Calculated properties

- ZrTi₄Ir (C2/m), (010) face, 4.5 Å thick film: r2SCAN+SOC density of states within about 0.2 eV of the Fermi energy 1.359 states/eV per atom
- Ir₂Rh₃ (P2₁/m), (010) face, 3.8 Å thick film: r2SCAN+SOC density of states within about 0.2 eV of the Fermi energy 1.859 states/eV per atom
- Sc₃PdAg₂ (P4/mmm), (110) face, 9.4 Å thick film: vdW-DF-C09 density of states within about 0.2 eV of the Fermi energy 0.947 states/eV per atom
- Sr₃Au₂Ge₂, (001)-oriented slab, film thickness ~14 Å, plane indexed on the ordered lattice, Ba replacing the outermost Sr atoms: DFT-PBEsol density of states within about 0.2 eV of the Fermi energy 0.889 states/eV per atom
- RhAuSn2 (P-3m1), (11-20) surface, 10.4 Å film: DFT (LDA) density of states within about 0.2 eV of the Fermi energy 0.494 states/eV per atom
- CoNi₃ (P4/mmm), (110) face, 6.9 Å thick film: DFT-PBEsol density of states within about 0.2 eV of the Fermi energy 1.470 states/eV per atom, spin polarisation of the electronic states near the Fermi level -74.18 %, largest on-site spin moment 1.869 μB
- HfTa2Se6 (C2/m), sheet, 1 layer: r2SCAN+D3(BJ) density of states within about 0.2 eV of the Fermi energy 0.503 states/eV per atom
- Ag₄Sn₂Se₅ (R-3m), (10-11) face, 7.2 Å thick film: r2SCAN+D3(BJ)-ATM density of states within about 0.2 eV of the Fermi energy 0.513 states/eV per atom
- V₃Cr₂ (I4/mmm), (001) face, 14.5 Å thick film: optB86b-vdW density of states within about 0.2 eV of the Fermi energy 1.104 states/eV per atom
- IrCuZnGa (I-4m2), (100) face, 9.5 Å thick film: DFT-HSE06 density of states within about 0.2 eV of the Fermi energy 0.229 states/eV per atom
- FePt3 (I4/mmm): PBEsol+SOC density of states within about 0.2 eV of the Fermi energy 1.036 states/eV per atom, largest on-site spin moment 3.104 μB, highest atom-resolved orbital moment m_L in absolute value 0.097 μB [measured: FePt3 (phase not stated): ordered moment 3.3 μB (for Fe)]
- YRu4Sn6 (I-42m), (001) surface, 4.9 Å film: DFT-PBEsol (remark: doubtful) density of states within about 0.2 eV of the Fermi energy 1.351 states/eV per atom
- IrPtNi3Al5 (P4mm), (110) surface, 4.1 Å film: HSEsol density of states within about 0.2 eV of the Fermi energy 0.434 states/eV per atom
- In₈Sn₃ (C2/m), (100) face, 5.1 Å thick film: vdW-DF density of states within about 0.2 eV of the Fermi energy 0.582 states/eV per atom
- SrRuSb₂ (P4/nmm), (100) face, 10.9 Å thick film: optB86b-vdW density of states within about 0.2 eV of the Fermi energy 0.830 states/eV per atom
- Sc₂Ir₆B (Fm-3m), (111) face, 13.8 Å thick film: DFT-HSE06 density of states within about 0.2 eV of the Fermi energy 0.522 states/eV per atom